Simulation summary

Compound  Case  Theory  Remark  Result
clean copper (111) surface  reaction C6H9* + H2 → BuCCH + H* at a full inhibitor layer of 1-hexyne (bound by BuCCH → C6H9* + ½ H2; 6.1 per nm²), simulation cell cross-section 1.48 nm²  RPBE//r2SCAN+rVV10  r2SCAN+rVV10 missed its lab check on layers' densities and losses; a higher saddle may lie on the way; a lower path may exist  transition-state energy relative to the separated reactants 1.66 eV; largest barrier from a minimum on the path itself 0.93 eV
amorphous SiO2 with 4.1 OH/nm²  reaction CoCp(CO)2 → Co(C5H5)(CO)* + CO (CoCp(CO)2 = dicarbonyl(cyclopentadienyl)cobalt) at a full inhibitor layer of bis(dimethylamino)dimethylsilane (bound by SiMe2(NMe2)2 + H* → SiC4H12N* + C2H7N; 2.1 per nm²), less one molecule per cell,, simulation cell cross-section 1.45 nm²  HSE06-D3(BJ)//r2SCAN+rVV10  not checked against measurements; one patch of a glass that a learned potential made; the reference layer relaxed to a lower form; the slab has a lower form  transition-state energy relative to the separated reactants 1.30 eV; activation energy from the adsorbed state 1.99 eV; transition-state energy difference between the inhibited and uninhibited surfaces (inhibited − uninhibited, each at its best site) 0.20 eV; reaction energy with the products still adsorbed, referenced to the separated reactants 1.21 eV; reaction energy from the separated reactants to the separated products 1.41 eV
clean tungsten (110) surface  reaction [C8H17S]* + Mo(CO)6 → [C8H17S]Mo(CO)5* + CO at a full inhibitor layer of 1-octanethiol (bound by OctSH → C8H17S* + ½ H2; 6.1 per nm²), simulation cell cross-section 1.48 nm²  optB88-vdW//r2SCAN+rVV10  not checked against measurements; from a constrained structure, not a true saddle  transition-state energy relative to the separated reactants 4.79 eV; activation energy from the adsorbed state 5.20 eV
amorphous HfO2 with 6.7 OH/nm²  reaction [C4H9S]* + ZnEt2 → Et* + [C4H9S]ZnEt (ZnEt2 = diethylzinc) at a full inhibitor layer of butanethiol (bound by BuSH + OH* → C4H9S* + H2O; 3.3 per nm²), simulation cell cross-section 1.19 nm²  optB88-vdW//r2SCAN+rVV10  not checked against measurements; from a constrained structure, not a true saddle; one patch of a glass that a learned potential made; the constraint may raise the top  transition-state energy relative to the separated reactants 0.09 eV; activation energy from the adsorbed state 0.78 eV